Calculated properties

Q: What does a mean-field microkinetic model on r2SCAN+rVV10//rev-vdW-DF2 (worse than guessing on published processes) give for thermal ALD of Mo5Si3 on Si-terminated Mo5Si3(110) from Mo(CO)6, then SiH4 (doses: 10 Pa for 2 s then 100 Pa for 10 s, with 5 s purges) (remark: this model missed its lab check; growth from the precursor alone may be false; the model has no sink for the precursor's carbon, so any that stays limits growth; no growth of Mo5Si3, with solid SiC favoured; that may be false, as this functional puts deposition too far uphill)?
A: The net GPC (Mo, 100 °C) is 0.00 atoms/nm², the net GPC (Si, 100 °C) is 0.00 atoms/nm², the net GPC (Mo, 200 °C) is 0.00 atoms/nm², the net GPC (Si, 200 °C) is 0.00 atoms/nm², the net GPC (Mo, 300 °C) is 0.059 atoms/nm² and the net GPC (Si, 300 °C) is 0.12 atoms/nm².

Task: estimate the result of a mean-field microkinetic model on RPBE//rev-vdW-DF2 (worse than guessing on published processes) for a thermal MoO2Cl2–Si3H8 ALD cycle for MoSi2 on the Mo/Si-terminated (110) face of tetragonal MoSi2 (doses: 10 Pa for 2 s then 100 Pa for 10 s, with 5 s purges) (remark: this model missed its lab check; some by-products' volatility is assumed; no growth of MoSi2, with solid SiO2 favoured; that may be false, as this functional puts deposition too far uphill; the cycles swing, perhaps falsely, and their mean is taken).
Answer: net GPC (Mo, 400 °C) 0.029 atoms/nm² and net GPC (Si, 400 °C) 0.058 atoms/nm²

Task: estimate the result of a mean-field microkinetic model on rev-vdW-DF2 (worse than guessing on published processes) for thermal ALD of Mo on Mo(321) from Mo(CO)6, then O2 (doses: 10 Pa for 2 s then 100 Pa for 10 s, with 5 s purges) (remark: this model missed its lab check; the growth of metal is probably false, as such processes give oxides; every site acts as a step edge in the model; the model has no sink for the precursor's carbon, so any that stays limits growth; saturation is unsure, as dense layers rebuild the surface; unlimited, CVD-like growth from an endless supply of gas, with solid C favoured).
Answer: net GPC (Mo, 400 °C) 14000 atoms/nm²